compound & space group & theory & result \\
\hline
MnPt15Cu4 & P4/mmm & r2SCAN & Mn 3d electron count per atom (filled states) 5.5; occupied Mn 3d band center relative to the Fermi level -2.98 eV; Pt 5d electron count per atom (filled states) 9.0; occupied Pt 5d band center relative to the Fermi level -3.46 eV; Cu 3d electron count per atom (filled states) 9.7; occupied Cu 3d band center relative to the Fermi level -2.34 eV \\
Sc2CoSi & Amm2 & r2SCAN & Sc 3d electron count per atom (filled states) 1.9; occupied Sc 3d band center relative to the Fermi level -1.72 eV; Co 3d electron count per atom (filled states) 7.9; occupied Co 3d band center relative to the Fermi level -1.90 eV; Si 3p electron count per atom (filled states) 3.3; occupied Si 3p band center relative to the Fermi level -2.84 eV \\
Ca2Rh4Sb3As & P-4m2 & r2SCAN & Rh 4d electron count per atom (filled states) 8.5; occupied Rh 4d band center relative to the Fermi level -2.77 eV; Sb 5s electron count per atom (filled states) 1.6; occupied Sb 5s band center relative to the Fermi level -10.28 eV; Sb 5p electron count per atom (filled states) 3.5; occupied Sb 5p band center relative to the Fermi level -3.91 eV \\
LaWON2 & P2_1/c & r2SCAN & O 2p electron count per atom (filled states) 4.9; occupied O 2p band center relative to the Fermi level -5.33 eV; N 2p electron count per atom (filled states) 4.0; occupied N 2p band center relative to the Fermi level -4.54 eV \\
Tl2ScInBr6 & R-3 & r2SCAN+rVV10 & In 5p electron count per atom (filled states) 0.9; Br 4p electron count per atom (filled states) 5.4; barycentre of the filled part of the Br 4p band referenced to the valence band edge Ev -2.34 eV \\
Fr2GaAlSe4 & C2 & r2SCAN+rVV10 & Ga 4s electron count per atom (filled states) 1.0; barycentre of the filled part of the Ga 4s band referenced to the valence band edge Ev -6.62 eV; Ga 4p electron count per atom (filled states) 1.8; Al 3p electron count per atom (filled states) 1.7; Se 4p electron count per atom (filled states) 4.8; barycentre of the filled part of the Se 4p band referenced to the valence band edge Ev -1.56 eV \\
SrAm2Ti2O7 & I4/mmm & r2SCAN+U & Am 6d electron count per atom (filled states) 1.0; occupied Am 6d band center relative to the Fermi level -5.30 eV; Am 5f electron count per atom (filled states) 6.7; occupied Am 5f band center relative to the Fermi level -0.39 eV; Ti 3d electron count per atom (filled states) 2.0; occupied Ti 3d band center relative to the Fermi level -5.82 eV \\
La2GeSi3 & Imm2 & r2SCAN & Ge 4p electron count per atom (filled states) 2.8; occupied Ge 4p band center relative to the Fermi level -3.70 eV; Si 3p electron count per atom (filled states) 2.7; occupied Si 3p band center relative to the Fermi level -3.76 eV \\